DFT results

PBEsol+U gives a rutile manganese difluoride(001) slab (9.9 Å film) (remark: not the ground state) an electron affinity of 2.6 eV.